Calculated properties

- LaYGa2O6 in I-42m: PBEsol (remark: doubtful: the cell and its end members may not have kept one structure) energy of mixing ΔE_mix (reference states: LaGaO3 and YGaO3, both in space group I4/mcm) -0.803 meV atom⁻¹